DFT results

r2SCAN+rVV10 run on TmMg(110) [Pm3̄m]/AlGaN₂(100) [Pmc2₁] [wurtzite (11-20)] interface, fit 3 (remark: this method failed a lab check: work of separation) finished: ideal work of separation (W_sep) = 2.56 J m⁻²
r2SCAN+rVV10 run on CaTe(100) [Fm3̄m]/Te₂SO₇(010) [Pmn2₁] interface finished: ideal work of separation (W_sep) = 0.292 J m⁻², shortest film–substrate distance = 2.38 Å, interfacial dipole shift = 0.0869 eV
r2SCAN+rVV10 run on Pnma SrHfO3(010) on Fm-3m CaS(100) finished: ideal work of separation (W_sep) = 1.82 J m⁻², shortest film–substrate distance = 2.44 Å, interfacial dipole shift = -0.441 eV
r2SCAN+rVV10 run on P-3m1 MgCl2(0001) on R-3m KDyS2(10-14) finished: ideal work of separation (W_sep) = 0.196 J m⁻², shortest film–substrate distance = 3.26 Å, interfacial dipole shift = -0.203 eV